Computed values

CaAg6Al6 in C2/m, No. 12, Cd-on-Ag substitution (site 3 of 3), 1 of 12 replaced / DFT-r2SCAN / a 10.85 Å / b 9.107 Å / unit-cell edge length c 5.384 Å / average of the 12 shortest interatomic distances from the doping site 2.982 Å / ΔV/V (per-atom volumes) 1.124 %
CaPb2Br6 in C2/m, sheet, 1 layer / sX-LDA / calculated minimum direct band gap 3.829 eV
SrMg2In6 in Immm, No. 71 / DFT-PBEsol / density of states N(E) averaged over approximately EF ± 0.2 eV 0.344 states/eV per atom / isotropic shear modulus μ (Hill approximation) 15.10 GPa / aggregate Young's modulus Y (VRH) 40.24 GPa / polycrystalline Poisson's ratio ν (Hill average) 0.333 / aggregate compressional wave velocity VP 3.264 km s⁻¹ / vt (polycrystal) 1.635 km s⁻¹
ordered Sr0.2Ca0.8O in C2/m, No. 12 / DFT-PBEsol / compression modulus 109 GPa
TiIr2Co3Al2 in P-4m2, No. 115, neutral Co vacancy defect (8-fold site), pure-element reservoirs, 32-atom supercell / DFT-PBEsol / E_form 1.05 eV
Pd3B in Pnma, No. 62, Ag-on-Pd substitution (13-fold site), 1 of 24 replaced / PET-OMat-S (machine-learned potential) / substitutional energy 0.65 eV
ScZr4Se8 in R-3m, No. 166, neutral Zr vacancy defect (site 1 of 2), simulation box of 26 atoms / EV93 / density of states N(E) averaged over approximately EF ± 0.4 eV 0.221 states/eV per atom
CaYPt2 in Amm2, No. 38, (010) surface, film thickness 9.6 Å / DFT-HSE06 (remark: doubtful: it includes the strain energy of another functional's geometry) / surface energy per unit area 1.25 J/m2
VNi5 in Cmmm, No. 65, (100) surface, film thickness 7.0 Å / DFT-HSE06 / density of states N(E) averaged over approximately EF ± 0.2 eV 0.536 states/eV per atom
BeCdZn2S4 in R3m, No. 160 / DFT-PBEsol / calculated maximum gap around the Fermi energy 1.704 eV / calculated gap between the highest occupied and lowest unoccupied levels 1.704 eV
Fe4PtNi3 in Pmma, No. 51, neutral Ni vacancy defect (site 2 of 3), pure-element reservoirs, 32-atom supercell / SevenNet-l3i5 (machine-learned potential) (remark: doubtful: it relaxed to a cell whose proportions differ from the given one's by over 8%) / E_form 1.79 eV
La2NiPtO6 in P2_1/c, No. 14, (010) surface, film thickness 11.3 Å / r²SCAN+rVV10 / net spin moment 0.10 μB/atom